Q: What does DFT (r2SCAN) give for Ga4Al3As3Sb4 (space group R3m, No. 160) (keeping the Ga4Al3P3Sb4 lattice)?
A: The ⟨d_NN⟩ is 2.498 angstrom and the mean As-site bond distance (CN = 4) is 2.484 angstrom.

Q: What does DFT (r2SCAN) give for InGa2Sb3 (space group Imm2, No. 44) (keeping the InAl2Sb3 lattice)?
A: The ⟨d_NN⟩ is 2.694 angstrom and the mean Ga-site bond distance (CN = 4) is 2.680 angstrom.

Q: What does DFT (r2SCAN) give for TiWMoCo (space group Imm2) (on the lattice of TiNbMoCo)?
A: The ⟨d_NN⟩ is 2.666 angstrom and the mean W-site bond distance (CN = 14) is 2.871 angstrom.

Task: estimate the DFT (PBEsol) result for Ge2BiSbSe6 (space group Cm, No. 8) (keeping the Ge2BiSbTe6 lattice).
Answer: ⟨d_NN⟩ 2.565 angstrom and average distance from the Se site to its first coordination shell 3.003 angstrom

Task: estimate the hybrid DFT (HSE06) result for wurtz-stannite Cu2CdSiS4 (+1.5% (010) biaxial strain, out-of-plane dimension fixed).
Answer: ⟨d_NN⟩ 2.250 angstrom, min. S–1NN distance 2.144 angstrom and maximum first-shell bond length around sulfur 2.597 angstrom

Task: estimate the DFT (r2SCAN) result for Hf2Pt3Ru3 (space group Pmmm, No. 47) (keeping the Hf2Pt3Ni3 lattice).
Answer: ⟨d_NN⟩ 2.706 angstrom and mean Ru-site bond distance (CN = 12) 2.727 angstrom

Task: estimate the rVV10 result for LuOI (space group P4/nmm) (on the lattice of NpOI).
Answer: ⟨d_NN⟩ 2.660 angstrom and mean Lu-site bond distance (CN = 4) 2.266 angstrom

Q: What does DFT (r2SCAN) give for LaCdPO (space group R-3m, No. 166) (keeping the LaZnPO lattice)?
A: The ⟨d_NN⟩ is 2.423 angstrom and the mean Cd-site bond distance (CN = 4) is 2.558 angstrom.

Task: estimate the DFT (r2SCAN) result for NaHg2GaSe3S (space group Cm, No. 8) (keeping the AgHg2GaSe3S lattice).
Answer: ⟨d_NN⟩ 2.442 angstrom and mean Na-site bond distance (CN = 4) 2.724 angstrom

Task: estimate the DFT (PBEsol) result for Cd6InSb (space group I4/mmm) (on the lattice of Au6InSb).
Answer: ⟨d_NN⟩ 2.789 angstrom and mean Cd-site bond distance (CN = 10) 2.909 angstrom

Q: What does hybrid DFT (HSE06) give for CdMgZn3O5 (space group P1, No. 1) (+2.4% [010] uniaxial strain, lateral dimensions fixed)?
A: The ⟨d_NN⟩ is 2.014 angstrom, the min. O–1NN distance is 1.979 angstrom and the maximum first-shell bond length around oxygen is 2.211 angstrom.

Q: What does DFT (r2SCAN) give for Nb3B4 (space group Immm, No. 71) (+3% shear, axes [010] and [100])?
A: The ⟨d_NN⟩ is 2.065 angstrom, the min. B–1NN distance is 1.811 angstrom and the maximum first-shell bond length around boron is 1.841 angstrom.

Task: estimate the r2SCAN+D3(BJ) result for TiMo2S8 (space group P-3m1) (on the lattice of ZrMo2S8).
Answer: ⟨d_NN⟩ 2.202 angstrom and mean Ti-site bond distance (CN = 6) 2.435 angstrom

Q: What does hybrid DFT (HSE06) give for SrPdH6 (space group R-3m, No. 166) (keeping the SrNiH6 lattice)?
A: The ⟨d_NN⟩ is 1.731 angstrom and the mean Pd-site bond distance (CN = 6) is 1.608 angstrom.

Q: What does DFT (r2SCAN) give for Sn3Zn3SeTe5 (space group P2/m, No. 10) (keeping the Pb3Zn3SeTe5 lattice)?
A: The ⟨d_NN⟩ is 2.896 angstrom and the mean Sn-site bond distance (CN = 6) is 3.135 angstrom.

Task: estimate the DFT (r2SCAN) result for Ta2GaC MAX phase (space group P6_3/mmc, No. 194) (+2.25% [1-100] uniaxial strain, lateral dimensions fixed).
Answer: ⟨d_NN⟩ 2.344 angstrom, min. C–1NN distance 2.184 angstrom and maximum first-shell bond length around carbon 2.202 angstrom